1. gas-phase conversion of WO(NH2)2F2 to WO(NH2)3F via protonolysis by NH3 with release of HF: PW6B95-D3(BJ)//ωB97X-D3(BJ) (remark: the same calculation in ωB97M-V missed its lab check on transition metals' reaction enthalpies) molar reaction enthalpy Δ_rH at T = 298 K 44.7 kJ/mol